DFT results

Crystal, System, Theory, Remark, Result
hydroxylated α-cristobalite SiO₂(101) with 4.9 single silanols per nm², "reaction O-H* + SiHCl3 → O-SiHCl2* + HCl (first ligand exchange), in-plane supercell area 1.63 nm²", transition-state theory on ωB97M-V//r2SCAN+rVV10, r2SCAN+rVV10 missed its lab check on barriers, "base-10 logarithm of the rate constant (s⁻¹) at 300 °C, with the adsorbed state as the initial state 4.6; base-10 logarithm of the rate constant (s⁻¹) at 400 °C, with the adsorbed state as the initial state 5.6"
otherwise H-terminated Si(001)-(2×1) with rebonded SB steps, "reaction PH3(g) → PH2* + H* (dissociative adsorption) at the two atoms of the upper terrace's last dimer (bare Si and bare Si), in-plane supercell area 4.73 nm²", transition-state theory on HSE06-D3(BJ)//r2SCAN+rVV10, r2SCAN+rVV10 missed its lab check on barriers, "base-10 logarithm of the rate constant (s⁻¹) at 1000 °C, with the adsorbed state as the initial state 10.6"